First-principles data

Tl2CeAg2Se4 [C2/m] by r2SCAN+SOC => SOC-induced valence-band spin splitting 0.00 meV, valence-band spin-splitting constant 0.00 eV Å, CB spin splitting 0.00 meV, conduction-band spin-splitting coefficient α 0.00 eV Å
C$_{10}$H$_8$N$_2$OS$_2$ [P$\bar{1}$, #2] by r2SCAN+SOC => SOC-induced valence-band spin splitting 0.00 meV, valence-band spin-splitting constant 0.00 eV Å, CB spin splitting 0.00 meV, conduction-band spin-splitting coefficient α 0.00 eV Å
Cu1 La1 S3 Sr1 [Cmcm, #63] by r2SCAN+SOC => SOC-induced valence-band spin splitting 0.00 meV, valence-band spin-splitting constant 0.00 eV Å, CB spin splitting 0.00 meV, conduction-band spin-splitting coefficient α 0.00 eV Å
C$_{14}$H$_{15}$NO [P$\bar{1}$, #2] by r2SCAN+SOC => SOC-induced valence-band spin splitting 0.00 meV, valence-band spin-splitting constant 0.00 eV Å, CB spin splitting 0.00 meV, conduction-band spin-splitting coefficient α 0.00 eV Å
KHgTlTe [F-43m] by r2SCAN+SOC => SOC-induced valence-band spin splitting 310 meV, CB spin splitting 460 meV
As1 Bi1 Ir2 Zr2 [Pm, #6] by r2SCAN+SOC => SOC-induced valence-band spin splitting 0.00 meV, valence-band spin-splitting constant 0.14 eV Å, CB spin splitting 0.00 meV, conduction-band spin-splitting coefficient α 0.26 eV Å
Cs1 O4 Sb1 Ti1 [P2$_1$/m, #11] by r2SCAN+SOC => SOC-induced valence-band spin splitting 0.00 meV, valence-band spin-splitting constant 0.00 eV Å, CB spin splitting 0.00 meV, conduction-band spin-splitting coefficient α 0.00 eV Å
C3H5N4NaO6 [P21/c] by r2SCAN+SOC => SOC-induced valence-band spin splitting 0.00 meV, valence-band spin-splitting constant 0.00 eV Å, CB spin splitting 0.00 meV, conduction-band spin-splitting coefficient α 0.00 eV Å